Compound; Case; Method; Remark; Quadrupole coupling C_Q of ¹¹⁵In [MHz]; Field-gradient asymmetry η
amorphous-phase InGaZnO4; "In atom (neighbours O at 2.09, 2.15, 2.18, 2.20, 2.23 and 2.30 Å; nearest metal Ga at 3.01 Å; 2.77 Å from the defect) at interstitial H (charge +1; as a hydroxyl; nearest metals Ga at 2.5 Å, Ga at 2.5 Å, In at 2.8 Å, In at 2.8 Å and Ga at 3.2 Å)"; LAK on r²SCAN geometries; "such values missed their lab check, which had only other elements; a learned potential made the glass; includes a lasting rearrangement of the glass; the sign means little, as η is near 1"; -110; 0.97